Simulation summary

Calculations on crystalline silicon (Fd-3m) with 2.3×10²⁰ cm⁻³ of aluminum impurities occupying 0.463% of the lattice sites (neutral dopants in a periodic supercell, undoped r2SCAN lattice parameters, without SOC) with DFT-r2SCAN (remark: the same calculation in HSE06 missed its lab check) yield a calculated band gap change of the undoped host at the same hole concentration in a jellium background of 0.005 eV, a hole optical effective mass (undoped host, same hole concentration, jellium background) of 0.333 m₀ and an unscreened plasma energy Ep of the host crystal with the same hole density compensated by jellium instead of dopant ions of 0.975 eV.
With ωB97M-V//ωB97X-D3(BJ), we obtain for the gas-phase protolysis MoOCl4 + CH3CH(CH3)OH → MoO(CH3CH(CH3)O)Cl3 + HCl an Eckart transmission coefficient for the highest-energy transition state at 100 °C of 1, an Eckart transmission coefficient for the highest-energy transition state at 200 °C of 1, an Eckart transmission coefficient for the highest-energy transition state at 300 °C of 1 and an Eckart transmission coefficient for the highest-energy transition state at 400 °C of 1.
Calculations on Hf0.5Zr0.5O2:Ce (Pca2₁, Ce on 9.38% of cation sites) (zero external stress, random alloy modelled by one Zr15Hf14Ce3O64 SQS) with DFT-r2SCAN (remark: not checked against measurements) yield an ε∞ (mean) of 5.08.
Calculations on an In atom (bonded to 6 O at 2.10 to 2.53 Å) in amorphous In-Ga-Zn oxide (In:Ga:Zn = 4:1:1) (defect-free, quenched sample 4) with HSE06 on r2SCAN geometries (remark: such values missed their lab check, which had only other elements; a learned potential made the glass) yield an indium-115 quadrupolar coupling C_Q of -110 MHz.